Calculated properties

compound & system & method & electron work function at the surface on the atom's side [eV] \\
\hline
lone molybdenum atom on a free-standing one-layer 1H-TaS$_{2}$ membrane with one missing S atom in the top face & at its adsorption site for approach from above, sheet supercell of 47 atoms & rev-vdW-DF2 & 5.67 \\